DFT results

At the DFT-r2SCAN level, La2Te4O11 (space group C2/c) (for T = 300 K) shows a median speed (heat carriers along the best direction) of 1.8 km/s and a median lifetime (heat carriers along the best direction) of 7.7 ps.

According to r2SCAN+rVV10, WMoSe4 (space group P-3m1) (for T = 600 K) has a median speed (heat carriers along the best direction) of 2.4 km/s and a median lifetime (heat carriers along the best direction) of 21 ps.

At the r2SCAN+rVV10 level, ThHTeI (space group R3m) (for T = 600 K) shows a median speed (heat carriers along the best direction) of 1.7 km/s and a median lifetime (heat carriers along the best direction) of 12 ps.

At the r2SCAN+rVV10 level, CaGa2Te4 (space group Cccm) (at 300 K) shows a median speed (heat carriers along the best direction) of 1.4 km/s and a median lifetime (heat carriers along the best direction) of 10 ps.

At the r2SCAN+rVV10 level, CrNbSe4S (space group P21/m) (for T = 300 K) shows a median speed (heat carriers along the best direction) of 1.7 km/s and a median lifetime (heat carriers along the best direction) of 15 ps.

At the r2SCAN+rVV10 level, AuPS2 (space group Pm) (for T = 600 K) shows a median speed (heat carriers along the worst direction) of 1.1 km/s and a median lifetime (heat carriers along the worst direction) of 37 ps.

According to DFT-r2SCAN, CuMg2O3 (space group C2/m) (for T = 600 K) has a median speed (heat carriers along the worst direction) of 2.8 km/s and a median lifetime (heat carriers along the worst direction) of 4.5 ps.

According to r2SCAN+U+rVV10, Mn5CrO12 (space group C2/m) (at 600 K) has a median speed (heat carriers along the best direction) of 4.5 km/s and a median lifetime (heat carriers along the best direction) of 3.8 ps.

According to DFT-r2SCAN, RbSbO2 (space group C2/c) (for T = 300 K) has a median speed (heat carriers along the worst direction) of 1.1 km/s and a median lifetime (heat carriers along the worst direction) of 6.0 ps.

According to r2SCAN+rVV10, monoclinic NbTe2 (space group C2/m) (at 300 K) has a median speed (heat carriers along the best direction) of 1.4 km/s and a median lifetime (heat carriers along the best direction) of 12 ps.

According to DFT-r2SCAN, Sr2ScGaS5 (space group Cmc21) (for T = 600 K) has a median speed (heat carriers along the best direction) of 1.8 km/s and a median lifetime (heat carriers along the best direction) of 2.5 ps.

According to DFT-r2SCAN, CsCuO2 (space group Cmcm) (for T = 300 K) has a median speed (heat carriers along the best direction) of 5.0 km/s and a median lifetime (heat carriers along the best direction) of 1.4 ps.